| crystal | symmetry | system | theory | remark | result |
|---|---|---|---|---|---|
| YPt2Al | R-3m | (11-20) surface, 4.3 Å film | r²SCAN+D3(BJ)+SOC | - | computed band-gap energy 0.00 eV |
| V3Al | Fm-3m, cubic | neutral aluminum vacancy, 32-atom cell | SCAN+rVV10 | doubtful: the average over energy may be far from the value at the Fermi level itself, and can even change the other way | density of electronic states g(E) within roughly 0.4 eV on either side of the Fermi level 1.056 states/eV per atom |
| K2PbSnAs2 | P3m1, trigonal | - | PET-MAD-S 1.6+D3(BJ) (machine-learned potential) | - | formation energy per atom -0.51 eV atom⁻¹ |
| Hf2TaS3Te3 | Cm, monoclinic | isolated sheet, 2 layers | rVV10 | - | cleavage energy E_cl 0.40 J/m² |
| InGeS3 | P-31m, trigonal | isolated sheet, 2 layers | LDA | - | ionisation energy 6.30 eV |
| Ba4Ag2Ga | R-3m, rhombohedral | neutral gallium vacancy, 28-atom cell, from the pure elements | r2SCAN | - | ΔE_f 0.83 eV |
| UCuGa | P63/mmc, hexagonal | (10-10) surface plane, 7.9 Å film | PBEsol | - | surface energy 1.69 J/m² |
| Cs6Sn2Bi3Sb3 | P1 | - | MS1 | - | computed band-gap energy 0.00 eV |
| Ga2GeBi | I-42d | - | SevenNet-l3i5 (machine-learned potential) | - | formation energy per atom 0.01 eV atom⁻¹ |
| Mn2Fe5Al | I4/mmm, tetragonal | (1 0 0) surface plane, 9.7 Å film | HISS | - | magnetization M 2.67 μ_B/atom |
| Mg4TiIn | Amm2, orthorhombic | - | r2SCAN | - | magnetization M 0.39 μ_B/atom |
| BaCaRh2Ge2 | P4mm, tetragonal | - | r2SCAN | - | unit-cell parameter a 4.163 Å; cell parameter along the c axis 8.515 Å |
| Al8C3N4 | R-3m, rhombohedral | - | r²SCAN+D4 | - | density of electronic states g(E) within roughly 0.4 eV on either side of the Fermi level 0.082 states/eV per atom |
| BaMgAgGe2 | I-4m2, tetragonal | (1 0 0) surface plane, 9.0 Å film | r2SCAN | - | surface energy 0.90 J/m² |
| YSc2RhAl3Si2 | Amm2, orthorhombic | neutral rhodium vacancy, 36-atom cell | HISS | - | density of electronic states g(E) within roughly 0.4 eV on either side of the Fermi level 0.289 states/eV per atom |
| Hf3TiP4 | - | (11-20) film, about 7 Å thick | HSEsol | - | electron work function 4.10 eV |
| TaNbV10 | C2/m, monoclinic | - | WC | - | density of electronic states g(E) within roughly 0.4 eV on either side of the Fermi level 1.569 states/eV per atom |
| Ag2CuIn4 | C2/m, monoclinic | (0 0 1) surface plane, 10.5 Å film | LDA | doubtful: it includes the strain energy of another functional's geometry | surface energy 0.81 J/m² |
| pyrite-type PtO2 | - | (0 0 1) surface plane, 4.9 Å film | SevenNet-l3i5 (machine-learned potential) | - | surface energy 1.01 J/m² |
| C15 TaV2 | Fd-3m, cubic | gallium atom occupying a vanadium lattice site, 1 in 16 | PBEsol | - | density of electronic states g(E) within roughly 0.4 eV on either side of the Fermi level 0.977 states/eV per atom |
| Ca2Cu3Ga2 | C2/m, monoclinic | zinc atom occupying a gallium lattice site, 1 in 8 | PET-OMAD-S (machine-learned potential) | - | energy of substitution 0.41 eV |
| Zn4SeTe3 | Pmm2, orthorhombic | neutral tellurium vacancy (site 2 of 2), 32-atom cell, from the pure elements | WC | doubtful: it includes the strain energy of another functional's geometry | ΔE_f 3.18 eV |
| YMn4Si2 | Cmmm, orthorhombic | (1 1 0) surface plane, 14.7 Å film | r²SCAN-L | - | electron work function 4.94 eV |
| Zr6B2CS3 | P-1, triclinic | neutral sulfur vacancy (site 1 of 2), 36-atom cell | r2SCAN | - | average nearest-neighbor outward relaxation at the defect site 0.015 Å; maximum change in position of a host atom 0.046 Å |